First-principles data

At the LDA level, Sc2LaCs3S6 (space group Cm) shows an enthalpy of mixing ΔH_mix from the R3m end members CsScS2 and CsLaS2 of 18.67 meV/atom.